Calculated properties

At the PBE+D3(BJ) level, InGaS₂ (space group P3̄m1, trigonal) shows a computed electronic band gap of 1.01 eV.
At the GGA-PBE level, CaTiO₂Se (space group P3m1, trigonal) (remark: without LO-TO splitting) shows a maximum zone-center phonon frequency (no LO-TO splitting) of 598 1/cm.
According to GGA-PBE, a sheet of GeO has a computed minimum vertical band gap of 2.114 eV.
At the LAK level, LaNi₂Ge₂ (space group I4/mmm, tetragonal) (remark: doubtful: it includes the strain energy of another functional's geometry) shows a formation energy per atom of -0.62 eV atom⁻¹.